DFT (r2SCAN) gives an O atom (bonded to 1 In and 2 Ga; 3.98 Å from the defect) at interstitial H (charge +1; as a hydroxyl; nearest metals In at 2.5 Å, Ga at 2.5 Å, Ga at 2.7 Å, Ga at 3.1 Å and Ga at 3.1 Å) in amorphous In-Ga mixed oxide with a molar In-to-Ga ratio of 1:1 (remark: such values missed their lab check; a learned potential made the glass; includes a lasting rearrangement of the glass) a C_Q (e²qQ/h) of ¹⁷O of -5.82 MHz and a η$_Q$ of 0.66.

DFT (r2SCAN) predicts that an O atom (bonded to 4 Zn; 3.11 Å from the defect) at an O vacancy (charge 0; the missing O was bonded to 1 In, 1 Ga and 2 Zn; nearest metals Zn at 1.6 Å, Zn at 1.7 Å, In at 2.2 Å, Ga at 2.4 Å and Zn at 2.8 Å) in a-In–Ga–Zn–O with cation ratio In:Ga:Zn = 1:3:6 (remark: such values missed their lab check; a learned potential made the glass) has a C_Q (e²qQ/h) of ¹⁷O of 2.92 MHz and a η$_Q$ of 0.21.

DFT (r2SCAN) gives an O atom (bonded to 3 In and 1 Ga; 3.40 Å from the defect) at interstitial H (charge -1; as H on metal; nearest metals In at 1.8 Å, In at 1.9 Å, Ga at 2.8 Å, In at 3.1 Å and In at 3.4 Å) in amorphous In-Ga mixed oxide with a molar In-to-Ga ratio of 3:1 (remark: such values missed their lab check; a learned potential made the glass; usually not the lowest form at this charge) a C_Q (e²qQ/h) of ¹⁷O of -2.41 MHz and a η$_Q$ of 0.07.

DFT (r2SCAN) predicts that an O atom (bonded to 3 Ga; 3.16 Å from the defect) at an O vacancy (charge +2; the missing O was bonded to 3 Ga; nearest metals Ga at 1.6 Å, Ga at 2.0 Å, Ga at 2.1 Å, Ga at 3.6 Å and Ga at 3.6 Å) in amorphous form of Ga$_2$O$_3$ (remark: such values missed their lab check; a learned potential made the glass; includes a lasting rearrangement of the glass; the sign means little, as η is near 1) has a C_Q (e²qQ/h) of ¹⁷O of 4.95 MHz and a η$_Q$ of 0.94.

LAK on r2SCAN geometries gives an O atom (bonded to 4 In; 3.94 Å from the defect) at an O vacancy holding one H (charge -1; as H on metal; the missing O was bonded to 4 In; nearest metals In at 2.0 Å, In at 2.4 Å, Zn at 2.6 Å, In at 2.8 Å and In at 2.8 Å) in a-In–Ga–Zn–O with cation ratio In:Ga:Zn = 10:1:1 (remark: such values missed their lab check; a learned potential made the glass; it may ionize in a larger cell; metals trap two of the electrons, and in HSE06 such forms are almost never as stable as charge +1; includes a lasting rearrangement of the glass) a C_Q (e²qQ/h) of ¹⁷O of 2.69 MHz.

DFT (r2SCAN) predicts that an O atom (bonded to 3 In; 2.33 Å from the defect) at an O vacancy with one H 2.8 Å away (charge -1; as H on metal; the missing O was bonded to 3 In; the metals nearest to the vacant site are In at 1.5 Å, In at 1.9 Å, In at 2.3 Å, In at 2.8 Å and In at 3.4 Å) in amorphous In-Zn oxide (In:Zn = 5:1) (remark: such values missed their lab check; a learned potential made the glass; metals trap two of the electrons, and in HSE06 such forms are almost never as stable as charge +1) has a C_Q (e²qQ/h) of ¹⁷O of 5.37 MHz and a η$_Q$ of 0.30.

DFT (r2SCAN) predicts that an O atom (bonded to 2 Ga and 1 Zn; 2.76 Å from the defect) (the lower in coupling of 2 such) at an O vacancy holding one H (charge -1; as H on metal; the missing O was bonded to 2 Ga and 1 Zn; nearest metals Zn at 1.8 Å, Ga at 1.8 Å, Ga at 2.4 Å, Ga at 3.0 Å and Ga at 3.2 Å) in amorphous Ga-Zn mixed oxide with a molar Ga-to-Zn ratio of 2:1 (remark: such values missed their lab check; a learned potential made the glass; it may ionize in a larger cell; metals trap two of the electrons) has a C_Q (e²qQ/h) of ¹⁷O of 4.17 MHz and a η$_Q$ of 0.36.

LAK on r2SCAN geometries predicts that an O atom (bonded to 1 In and 3 Zn; 3.68 Å from the defect) at an O vacancy holding one H (charge +1; as H on metal; the missing O was bonded to 1 In and 2 Zn; nearest metals Zn at 1.8 Å, In at 2.1 Å, Zn at 2.4 Å, Zn at 3.4 Å and Zn at 3.5 Å) in amorphous In-Zn mixed oxide with a molar In-to-Zn ratio of 1:1 (remark: such values missed their lab check; a learned potential made the glass; the structure isn't a minimum in HSE06) has a C_Q (e²qQ/h) of ¹⁷O of 3.10 MHz.

DFT (r2SCAN) predicts that an O atom (bonded to 2 In and 1 Ga at 2.04 to 2.16 Å) in a-In–Ga–Zn–O with cation ratio In:Ga:Zn = 1:2:1 (defect-free, quenched sample 8) (remark: such values missed their lab check; a learned potential made the glass) has a C_Q (e²qQ/h) of ¹⁷O of 6.15 MHz and a η$_Q$ of 0.34.

HSE06 on r2SCAN geometries gives an O atom (bonded to 4 In; 3.51 Å from the defect) at an O vacancy holding one H (charge -1; as H on metal; the missing O was bonded to 2 In and 2 Ga; nearest metals In at 1.9 Å, Ga at 2.1 Å, In at 2.2 Å, Ga at 2.3 Å and Ga at 3.4 Å) in amorphous In-Ga mixed oxide with a molar In-to-Ga ratio of 2:1 (remark: such values missed their lab check; a learned potential made the glass; it may ionize in a larger cell; metals trap two of the electrons, and in HSE06 such forms are almost never as stable as charge +1; includes a lasting rearrangement of the glass) a C_Q (e²qQ/h) of ¹⁷O of 4.42 MHz.

LAK on r2SCAN geometries gives an O atom (bonded to 4 In; 3.06 Å from the defect) at an O vacancy (charge +2; the missing O was bonded to 3 In; nearest metals In at 2.3 Å, In at 2.3 Å, In at 2.6 Å, In at 3.0 Å and In at 3.5 Å) in amorphous form of In$_2$O$_3$ (remark: such values missed their lab check; a learned potential made the glass; includes a lasting rearrangement of the glass) a C_Q (e²qQ/h) of ¹⁷O of 1.85 MHz.

HSE06 on r2SCAN geometries gives an O atom (bonded to 3 Ga at 1.88 to 1.97 Å) in amorphous In-Ga mixed oxide with a molar In-to-Ga ratio of 1:5 (defect-free, quenched sample 4) (remark: such values missed their lab check; a learned potential made the glass) a C_Q (e²qQ/h) of ¹⁷O of 5.07 MHz.

HSE06 on r2SCAN geometries gives an O atom (bonded to 1 Ga and 2 Zn; to 1 Ga and 3 Zn without the defect; 3.89 Å from the defect) at interstitial H (charge +1; as a hydroxyl; nearest metals Zn at 2.4 Å, Zn at 2.4 Å, Zn at 2.4 Å, Zn at 2.7 Å and Ga at 2.7 Å) in amorphous Ga-Zn mixed oxide with a molar Ga-to-Zn ratio of 1:1 (remark: such values missed their lab check; a learned potential made the glass) a C_Q (e²qQ/h) of ¹⁷O of -4.13 MHz.

HSE06 on r2SCAN geometries predicts that an O atom (bonded to 1 In, 2 Ga and 1 Zn at 1.85 to 2.22 Å) in a-In–Ga–Zn–O with cation ratio In:Ga:Zn = 1:4:1 (defect-free, quenched sample 5) (remark: such values missed their lab check; a learned potential made the glass) has a C_Q (e²qQ/h) of ¹⁷O of 3.53 MHz.

HSE06 on r2SCAN geometries predicts that an O atom (bonded to 1 Ga and 2 Zn; to 2 Ga and 2 Zn without the defect; 2.01 Å from the defect) at an O vacancy (charge +2; the missing O was bonded to 3 Zn; nearest metals Zn at 2.1 Å, Zn at 2.7 Å, Zn at 2.7 Å, Ga at 3.2 Å and Zn at 3.3 Å) in amorphous Ga-Zn mixed oxide with a molar Ga-to-Zn ratio of 1:2 (remark: such values missed their lab check; a learned potential made the glass; includes a lasting rearrangement of the glass) has a C_Q (e²qQ/h) of ¹⁷O of 5.71 MHz.

HSE06 on r2SCAN geometries predicts that an O atom (bonded to 1 In and 2 Ga; 2.62 Å from the defect) at an O vacancy holding one H (charge -1; as H on metal; the missing O was bonded to 2 In and 2 Ga; nearest metals Ga at 1.7 Å, Ga at 1.9 Å, In at 2.9 Å, In at 3.4 Å and In at 3.4 Å) in a-In–Ga–Zn–O with cation ratio In:Ga:Zn = 3:2:1 (remark: such values missed their lab check; a learned potential made the glass; it may ionize in a larger cell; metals trap two of the electrons, and in HSE06 such forms are almost never as stable as charge +1; includes a lasting rearrangement of the glass) has a C_Q (e²qQ/h) of ¹⁷O of 6.12 MHz.

HSE06 on r2SCAN geometries gives an O atom (bonded to 2 Ga and 1 Zn; 2.68 Å from the defect) at an O vacancy (charge 0; the missing O was bonded to 2 In and 1 Zn; nearest metals In at 1.7 Å, In at 1.9 Å, Zn at 2.0 Å, Zn at 2.9 Å and Ga at 3.6 Å) in a-In–Ga–Zn–O with cation ratio In:Ga:Zn = 2:1:2 (remark: such values missed their lab check; a learned potential made the glass) a C_Q (e²qQ/h) of ¹⁷O of 6.30 MHz.

HSE06 on r2SCAN geometries gives an O atom (bonded to 3 Ga; 2.65 Å from the defect) at interstitial H (charge -1; as H on metal; nearest metals Ga at 1.6 Å, Ga at 2.3 Å, Ga at 2.6 Å, Ga at 3.0 Å and Ga at 3.2 Å) in amorphous Ga-Zn mixed oxide with a molar Ga-to-Zn ratio of 5:1 (remark: such values missed their lab check; a learned potential made the glass; usually not the lowest form at this charge) a C_Q (e²qQ/h) of ¹⁷O of 6.03 MHz.

DFT (r2SCAN) predicts that an O atom (bonded to 1 In, 1 Ga and 1 Zn; to 2 In, 1 Ga and 1 Zn without the defect; 3.42 Å from the defect) at interstitial H (charge -1; as H on metal; nearest metals Zn at 1.6 Å, Zn at 1.8 Å, Zn at 3.0 Å, Zn at 3.6 Å and Ga at 3.7 Å) in a-In–Ga–Zn–O with cation ratio In:Ga:Zn = 3:1:2 (remark: such values missed their lab check; a learned potential made the glass; usually not the lowest form at this charge; includes a lasting rearrangement of the glass) has a C_Q (e²qQ/h) of ¹⁷O of 3.32 MHz and a η$_Q$ of 0.74.

HSE06 on r2SCAN geometries predicts that an O atom (bonded to 3 In at 2.02 to 2.18 Å) in a-In–Ga–Zn–O with cation ratio In:Ga:Zn = 2:3:1 (defect-free, quenched sample 4) (remark: such values missed their lab check; a learned potential made the glass) has a C_Q (e²qQ/h) of ¹⁷O of 6.19 MHz.

DFT (r2SCAN) gives an O atom (bonded to 3 In; to 3 In and 1 Ga without the defect; 2.59 Å from the defect) at interstitial H (charge -1; as a hydroxyl; nearest metals Ga at 2.3 Å, In at 2.5 Å, In at 2.5 Å, In at 2.8 Å and Ga at 3.1 Å) in amorphous In-Ga oxide (In:Ga = 1:2) (remark: such values missed their lab check; a learned potential made the glass; metals trap two of the electrons, and in HSE06 such forms are almost never as stable as charge +1; includes a lasting rearrangement of the glass) a C_Q (e²qQ/h) of ¹⁷O of 4.68 MHz and a η$_Q$ of 0.53.

LAK on r2SCAN geometries predicts that an O atom (bonded to 3 In and 1 Zn; 3.45 Å from the defect) at interstitial H (charge +1; as a hydroxyl; nearest metals In at 2.6 Å, Zn at 2.7 Å, In at 2.8 Å, In at 2.8 Å and Ga at 2.9 Å) in a-In–Ga–Zn–O with cation ratio In:Ga:Zn = 5:1:6 (remark: such values missed their lab check; a learned potential made the glass) has a C_Q (e²qQ/h) of ¹⁷O of 1.62 MHz.

HSE06 on r2SCAN geometries predicts that an O atom (bonded to 1 In, 1 Ga and 2 Zn; to 1 Ga and 2 Zn without the defect; 2.61 Å from the defect) at two interstitial H from a split H2 (charge 0; as one H on metal and a hydroxyl; the metals nearest to either H are Zn at 1.7 Å, Zn at 1.8 Å, Zn at 2.2 Å, In at 2.6 Å and In at 2.8 Å) in amorphous In-Ga-Zn oxide (In:Ga:Zn = 2:1:3) (remark: such values missed their lab check; a learned potential made the glass) has a C_Q (e²qQ/h) of ¹⁷O of -1.93 MHz.

DFT (r2SCAN) gives an O atom (bonded to 1 In, 1 Ga and 1 Zn; 2.98 Å from the defect) at an O vacancy (charge +2; the missing O was bonded to 2 In and 1 Ga; nearest metals Ga at 2.1 Å, In at 2.3 Å, In at 3.2 Å, In at 3.2 Å and Zn at 4.0 Å) in low-density a-InGaZnO$_4$ model with ρ = 4.75 g·cm⁻³ (remark: such values missed their lab check; a learned potential made the glass; includes a lasting rearrangement of the glass) a C_Q (e²qQ/h) of ¹⁷O of 5.75 MHz and a η$_Q$ of 0.32.

LAK on r2SCAN geometries gives an O atom (bonded to 1 In and 2 Zn; 3.49 Å from the defect) at an O vacancy (charge +2; the missing O was bonded to 2 In and 2 Zn; nearest metals Zn at 2.2 Å, Zn at 2.7 Å, In at 2.8 Å, In at 3.0 Å and Zn at 3.1 Å) in amorphous In-Zn mixed oxide with a molar In-to-Zn ratio of 1:2 (remark: such values missed their lab check; a learned potential made the glass) a C_Q (e²qQ/h) of ¹⁷O of 2.60 MHz.

HSE06 on r2SCAN geometries gives an O atom (bonded to 2 In and 1 Zn; to 3 In and 1 Zn without the defect; 2.18 Å from the defect) at an O vacancy holding one H (charge +1; as H on metal; the missing O was bonded to 2 In and 2 Zn; nearest metals Zn at 1.9 Å, Zn at 1.9 Å, In at 2.1 Å, In at 2.5 Å and Zn at 3.7 Å) in a-In–Ga–Zn–O with cation ratio In:Ga:Zn = 3:1:1 (remark: such values missed their lab check; a learned potential made the glass; the sign means little, as η is near 1) a C_Q (e²qQ/h) of ¹⁷O of 4.62 MHz.

DFT (r2SCAN) gives an O atom (bonded to 3 In and 1 Zn; 3.71 Å from the defect) at an O vacancy (charge 0; the missing O was bonded to 3 In and 1 Zn; nearest metals In at 1.7 Å, In at 2.2 Å, Zn at 2.3 Å, In at 2.7 Å and Zn at 3.4 Å) in amorphous In-Zn mixed oxide with a molar In-to-Zn ratio of 2:1 (remark: such values missed their lab check; a learned potential made the glass; it may ionize in a larger cell) a C_Q (e²qQ/h) of ¹⁷O of -2.24 MHz and a η$_Q$ of 0.71.

DFT (r2SCAN) gives an O atom (bonded to 2 In and 2 Zn; 2.02 Å from the defect) at interstitial H (charge +1; as a hydroxyl; nearest metals Zn at 2.4 Å, Zn at 2.5 Å, Zn at 2.5 Å, Zn at 2.7 Å and In at 3.2 Å) in a-In–Ga–Zn–O with cation ratio In:Ga:Zn = 1:1:4 (remark: such values missed their lab check; a learned potential made the glass) a C_Q (e²qQ/h) of ¹⁷O of 2.82 MHz and a η$_Q$ of 0.83.

DFT (r2SCAN) gives an O atom (bonded to 1 In and 4 Zn; 3.61 Å from the defect) at an O vacancy (charge 0; the missing O was bonded to 2 In and 2 Zn; nearest metals In at 1.2 Å, Zn at 2.0 Å, In at 2.5 Å, Zn at 2.7 Å and Zn at 3.6 Å) in amorphous In-Zn mixed oxide with a molar In-to-Zn ratio of 1:5 (remark: such values missed their lab check; a learned potential made the glass) a C_Q (e²qQ/h) of ¹⁷O of 2.81 MHz and a η$_Q$ of 0.89.

DFT (r2SCAN) predicts that an O atom (bonded to 3 In; 3.25 Å from the defect) at an O vacancy with one H 3.7 Å away (charge -1; as H on metal; the missing O was bonded to 4 In; the metals nearest to the vacant site are Ga at 1.7 Å, In at 1.7 Å, In at 1.8 Å, In at 3.2 Å and Zn at 3.6 Å) in amorphous In-Ga-Zn oxide (In:Ga:Zn = 4:1:1) (remark: such values missed their lab check; a learned potential made the glass; it may ionize in a larger cell; metals trap two of the electrons, and in HSE06 such forms are almost never as stable as charge +1) has a C_Q (e²qQ/h) of ¹⁷O of 5.06 MHz and a η$_Q$ of 0.59.

LAK on r2SCAN geometries predicts that an O atom (bonded to 4 Zn; 2.93 Å from the defect) at an O vacancy (charge 0; the missing O was bonded to 4 Zn; nearest metals Zn at 1.2 Å, Zn at 1.5 Å, Zn at 2.6 Å, Zn at 3.0 Å and Zn at 3.0 Å) in amorphous In-Zn mixed oxide with a molar In-to-Zn ratio of 1:3 (remark: such values missed their lab check; a learned potential made the glass; it may ionize in a larger cell; includes a lasting rearrangement of the glass) has a C_Q (e²qQ/h) of ¹⁷O of -2.33 MHz.

HSE06 on r2SCAN geometries predicts that an O atom (bonded to 1 Ga and 3 Zn; 3.53 Å from the defect) at an O vacancy with one H 2.3 Å away (charge -1; as H on metal; the missing O was bonded to 1 Ga and 3 Zn; the metals nearest to the vacant site are Zn at 1.3 Å, Ga at 1.5 Å, Zn at 2.0 Å, Zn at 2.4 Å and Zn at 3.5 Å) in amorphous Ga-Zn mixed oxide with a molar Ga-to-Zn ratio of 1:5 (remark: such values missed their lab check; a learned potential made the glass; metals trap two of the electrons, and in HSE06 such forms are almost never as stable as charge +1) has a C_Q (e²qQ/h) of ¹⁷O of 1.96 MHz.